First-principles data

In<sub>3</sub>GaAl<sub>2</sub>P<sub>6</sub> (#115) | DFT-PBEsol | electron band mass: 0.14 m_0
ordered Mg<sub>0.4</sub>Hg<sub>0.2</sub>Zn<sub>0.4</sub>Te (#160) | DFT (LDA) | electron band mass: 0.07 m_0
In2AlSbAs2 (Cm) | M06-SX | electron band mass: 0.06 m_0
SrSnO<sub>2</sub> (#59) | DFT-PBEsol (remark: doubtful) | electron band mass: 0.70 m_0
ordered Cs<sub>0.5</sub>Rb<sub>0.5</sub>NaS (#99) | r2SCAN+D3(BJ) | electron band mass: 0.30 m_0
ordered SnS<sub>1.5</sub>Se<sub>0.25</sub>Te<sub>0.25</sub> (#160) | DFT-r2SCAN | electron band mass: 0.39 m_0
LuRhH<sub>6</sub> (#166) | DFT (LDA) | electron band mass: 0.48 m_0
ordered Mg<sub>0.4</sub>Zn<sub>0.6</sub>S<sub>0.6</sub>Te<sub>0.4</sub> (#160) | DFT-PBEsol | electron band mass: 0.18 m_0